Simulation summary

According to PET-MAD-S 1.6 (machine-learned potential), AlCdCuSe3 [Cm, No. 8] has a lowest Γ-point phonon frequency excluding acoustic modes (imaginary reported as negative) of 46.82 cm⁻¹, a lattice thermal conductivity (κ_xx + κ_yy + κ_zz)/3 at room temperature of 3.883 W/(m K) and an average lattice thermal conductivity of the isotopically pure crystal at room temperature of 3.917 W/(m K).
At the MACE-MPA-0 (machine-learned potential) level, rhombohedral nickel trifluoride [R-3c, No. 167] shows a lowest Γ-point phonon frequency excluding acoustic modes (imaginary reported as negative) of 105.1 cm⁻¹.